Simulation summary

Q: What does DFT-PBEsol give for TiRuCoGa [F-43m] (under an applied pressure of 4 GPa)?
A: The mean density of states in a window of roughly ±0.2 eV centred on E_F is 0.133 states/eV per atom.